First-principles data

When La2MgIn [Pmmm] is calculated with r2SCAN, the heat of formation is -0.39 eV/atom. We ran r2SCAN on orthorhombic Sr₂RhPdSn₄ [Amm2] and found that its average net Bader charge per Sr atom is 1.37 e, its average net Bader charge per Rh atom is -1.08 e, its average net Bader charge per Pd atom is -1.00 e and its average net Bader charge per Sn atom is -0.16 e. When 2D layered perovskite caesium antimony iodide is calculated with HSE06, the calculated minimum direct energy gap is 1.87 eV, the bandgap calculated with spin–orbit coupling (SOC) is 1.69 eV and the calculated direct band gap with SOC is 1.71 eV. Experimentally, it has a band gap of 2.05 eV (layered perovskite). When monoclinic Cu₂In₂Sn [C2/c] is calculated with r2SCAN, the ε′(633 nm) is -28 and the imaginary part of the dielectric function at 633 nm is 30.